compound	space group	system	theory	mean atomic volume [Å3/atom]
MnCo7	Cmm2, orthorhombic	uniaxial strain ε = +1% along [100]	MEAM (force field)	11